Calculated properties

Calculations on NbRhCu<sub>4</sub> [#216] (at 6 GPa) with r2SCAN+rVV10 yield a DOS near E<sub>F</sub> (about ±0.2 eV) of 0.288 states/eV per atom.